First-principles data

Ta$_4$Nb$_5$ intermetallic in I4/mmm, (100)-oriented surface, 19.7 Å film; DFT-PBEsol; surface energy 2.70 J/m²
Ru2Ni3Al5 in Cmmm, (100) surface, 8.1 Å film; DFT-HSE06 (remark: doubtful: it includes the strain energy of another functional's geometry); surface energy 2.19 J/m²
La$_3$FeAu intermetallic in C2/m, (010)-oriented surface, 7.7 Å film; DFT-PBEsol; surface energy 0.80 J/m²
Ti5Rh4Pt in P4/mmm, (110) surface, 4.1 Å film; PET-OMat-S (machine-learned potential); surface energy 1.88 J/m²
ordered Sc$_{0.75}$Ga$_{0.25}$N in C2/m, (010)-oriented surface, 7.8 Å film; r2SCAN+rVV10+SOC (remark: doubtful: it includes the strain energy of another functional's geometry); surface energy 3.01 J/m²
Au$_4$Al intermetallic in Cmmm, (010)-oriented surface, 9.7 Å film; DFT-r2SCAN; surface energy 1.00 J/m²
Ga$_2$BP$_3$ in Cm, (010)-oriented surface, 5.4 Å film; HISS (remark: doubtful: it includes the strain energy of another functional's geometry); surface energy 1.09 J/m²
HfZr2NbN4 in R-3m, (11-20) surface, 6.4 Å film; DFT-r2SCAN; surface energy 2.70 J/m²